DFT results

| formula | symmetry | system | method | remark | result |
|---|---|---|---|---|---|
| GeSi3O8 | C2 | +1.6% biaxial strain in the (001) plane | GW (G₀W₀@PBEsol) | - | theoretical smallest direct gap 8.239 eV |
| ZnHfO3 | R3c | - | LDA+U | - | mean electron effective mass 0.40 m_e |
| NiBrI | R3m | - | DFT-PBE | doubtful: it includes the strain energy of another functional's geometry | formation energy -0.40 eV/atom |
| ordered Sc0.5In0.5N | R-3m | +2.4% biaxial strain in the (0001) plane | DFT-PBEsol | - | strain normal to the (0001) plane -1.357 % |
| TiCuSn | P63mc | +4.5% shear strain between [1-100] and [11-20] | DFT-PBEsol | - | density of states within about 0.2 eV of the Fermi level 0.540 states/eV per atom; energy relative to the unstrained cell 6.217 meV/atom; shear stress 2.687 GPa |
| BaSrHf2O6 | Fm-3m | - | MACE-MPA-0+D3(BJ) (machine-learned potential) | without LO-TO splitting | highest zone-center phonon frequency 815 cm-1 |
| SiGe | I-4m2 | +3% uniaxial strain along [110] | DFT-PBEsol | - | mean transverse strain -0.773 % |
| ZB InP | - | +2% biaxial strain in the (001) plane | PET-OMat-S (machine-learned potential) | - | energy relative to the unstrained cell 5.183 meV/atom; mean in-plane stress, positive in tension 1.569 GPa |
| Mo3CoB3 | Cmcm | - | DFT-PBE | - | formation energy -0.51 eV/atom |
| Ca3Au3SbPAs | P-6 | - | MACE-MPA-0 (machine-learned potential) | - | lowest optical phonon at the zone centre (negative if imaginary) -40.86 cm⁻¹ |
| FePtNi | P3m1 | - | EAM (force field) | - | volume 12.1 Å³/atom |
| ordered Si0.5Sn0.5 | Pm-3m | - | LAK | - | volume 21.2 Å³/atom |